When the (Y_Al–N_i) defect complex in wurtzite AlN (space group P6_3mc, #186) (charge 0, spin 1/2, about Cs symmetry, nucleus: N with 4 Al at 1.88 to 1.91 Å, 2.79 Å from the atom with the most spin, mean of 2 alike) is calculated with HSE06, the ¹⁴N HFC principal value A_ii (lowest in magnitude) is 4.03 MHz, the principal component of A(¹⁴N) with the second-largest magnitude is 4.08 MHz, the A(¹⁴N) principal value (largest in magnitude) is 8.67 MHz and the core-polarization contribution to the ¹⁴N isotropic hyperfine coupling constant is -1.34 MHz.